DFT results

* monoclinic SnGe₂SiTe₄S₄ in P2, monoclinic: AM05 (remark: doubtful: it includes the strain energy of another functional's geometry) E_mix (ref. SnGe₂SiTe₈ and SnGe₂SiS₈, both P4̄) 15.13 meV/atom
* triclinic SnGe₂SiTe₅S₃ in P1, triclinic: PBEsol E_mix (ref. SnGe₂SiTe₈ and SnGe₂SiS₈, both P4̄) 4.300 meV/atom